{"formula": "[Pb(C3H4N2)(OH)(H2O)2]+ in aqueous media", "case": "seesaw, singlet, ligand bound by 1 ring N, protonated at ring N; ligand, in any protonation state: pyrazole", "xc": "B3LYP-D4/C-PCM with 12 explicit outer waters", "avg. d(Pb–N_ring) [Å]": 2.493, "mean Pb–OH bond distance [Å]": 2.268, "average Pb–Ow bond distance [Å]": 2.609, "no. of H-bonds donated to outer H₂O": 5, "H-bond count with outer waters (solute as acceptor)": 3}